{"compound": "mcconnellite (CrCuO₂)", "method": "optB88-vdW, Reuss's bound, as under hydrostatic pressure", "bulk modulus K [GPa]": 136, "experiment": "bulk modulus = 156 GPa (delafossite, powder, 298 K, 3rd-order Birch-Murnaghan fit, high-pressure XRD)"}
{"compound": "triclinic WCuO₄", "method": "r²SCAN", "ΔHf [eV atom⁻¹]": -1.8, "experiment": "formation enthalpy = -1105 kJ/mol (298 K)"}